Simulation summary

Formula, System, Theory, Remark, Result
a-HfO2 slab with 6.7 surface OH per nm², "HfCl4 adsorbed on a full inhibitor layer of benzotriazole (bound by benzotriazole + OH* → C6H4N3* + H2O; 4.2 per nm²), less one molecule per cell,, lateral cell area: 1.19 nm²", r2SCAN+rVV10, it binds more strongly between the inhibitors; one patch of a glass that a learned potential made, "shortest chlorine–hafnium distance, from the molecule to the surface 2.85 Å; d(Hf_mol···N_inh), shortest 2.29 Å; Hf height of the precursor above the pristine layer's top heavy atom -1.4 Å; q_Bader of the adsorbed molecule -0.09 e"
clean Cu(111), "reaction [C2H4S2]H* + Ru(EtCp)2 → [C2H4S2]Ru(EtCp)* + EtCpH (Ru(EtCp)2 = bis(ethylcyclopentadienyl)ruthenium) at a full inhibitor layer of 1,2-ethanedithiol (bound by ethanedithiol → C2H5S2* + ½ H2; 6.1 per nm²), less one molecule per cell,, 1.48 nm² supercell, gas pressure 10 Pa", transition-state theory on rev-vdW-DF2//r2SCAN+rVV10, not checked against measurements; the reference layer relaxed to a lower form; with estimated vibrations, EA (Arrhenius) for volatile product desorption at 250 °C 2.10 eV; log10(k_des/s⁻¹) of the gaseous product at 250 °C -2.6
a-SiO2 slab with 4.1 surface OH per nm², "reaction O-[C3H9Si]* + AlH3(NMe3) → O-AlH2(NMe3)* + [C3H9Si]H (AlH3(NMe3) = trihydrido(trimethylamine)aluminium) at a full inhibitor layer of (dimethylamino)trimethylsilane (bound by SiMe3(NMe2) + H* → SiC3H9* + C2H7N; 2.8 per nm²), less one molecule per cell,, lateral cell area: 1.45 nm²", optB88-vdW//r2SCAN+rVV10, "not checked against measurements; from a constrained structure, not a true saddle; one patch of a glass that a learned potential made; the slab has a lower form", TS energy relative to separated reactants 0.30 eV; energy barrier with respect to the adsorbed state 1.13 eV
Si0.5Ge0.5(100)-(2×1) slab with one H adsorbed on each atom of the surface dimers, "Si3H8 adsorbed, lateral cell area: 1.22 nm²", transition-state theory on HSE06-D3(BJ)//r2SCAN+rVV10, not checked against measurements; one random arrangement of the alloy, log10 k_des (k_des in s⁻¹) for desorption of the intact molecule at 150 °C 10.0; log10 k_des (k_des in s⁻¹) for desorption of the intact molecule at 250 °C 11.3; log10 k_des (k_des in s⁻¹) for desorption of the intact molecule at 350 °C 12.2; log10 k_des (k_des in s⁻¹) for desorption of the intact molecule at 450 °C 12.8